Computed values

rhombohedral CrAsBr in R3m, No. 160, Si incorporated on the As sublattice (SiAs) (site 2 of 2), x_Si = 6.25%
functional: PW91
net spin magnetization integrated over the cell: 33.02 Bohr magnetons
maximum spin magnetic moment on a single atom: 2.559 Bohr magnetons

orthorhombic ordered In<sub>0.5</sub>Al<sub>0.5</sub>N in Pmn2<sub>1</sub>, No. 31, neutral In self-interstitial (In<sub>i</sub>), 32-site supercell
functional: GGA-PBE
largest host-atom relaxation distance: 1.333 Å

SnGe in Fmmm, Zn substituting for Ge, under +3% of biaxial strain in the (001) plane, 10% Zn
functional: r²SCAN
density of states N(E) averaged over approximately E<sub>F</sub> ± 0.4 eV: 0.394 states/eV per atom

tetragonal ordered In<sub>0.2</sub>Ga<sub>0.8</sub> (100) surface in P4/nbm, No. 125, 5.7 Å thin film
functional: GGA-PBE
computed band gap: 0.00 eV

monoclinic SiGe<sub>2</sub>N<sub>4</sub> in P2<sub>1</sub>/m, No. 11
functional: r²SCAN
orientationally averaged electronic relative permittivity ε<sub>r</sub>,∞: 4.489
directionally averaged long-wavelength refractive index: 2.119

Nb3Co8 in C2/m, (100) surface, 12.0 Å film
functional: GGA-PBE
E<sub>surf</sub>: 2.61 J/m2

zinc blende TaC
functional: r²SCAN
remark: doubtful: it includes the strain energy of another functional's geometry
ΔE<sub>f</sub>: -0.26 eV/atom
measured: TaC (Fm-3m): formation enthalpy = -146.5 kJ/mol (298 K)

Sn2SiGeO8 in Pmmm
functional: GGA-PBEsol
hole effective mass (harmonic mean over directions): 1.669 m0
Voigt–Reuss–Hill shear modulus: 105.2 GPa
E<sub>Hill</sub>: 271.6 GPa
highest zone-center phonon frequency of the computed cell: 859.6 cm^-1
Hill-averaged Poisson ratio: 0.291
longitudinal wave velocity of the polycrystalline aggregate: 7.622 km s⁻¹